Calculations on tetragonal PrOBr (001)/rhombohedral RbNdS2 (10-14) with r2SCAN+rVV10 yield a work of separation of 0.23 J/m², a shortest distance across of 3.48 Å and an interface dipole of 0.06 eV.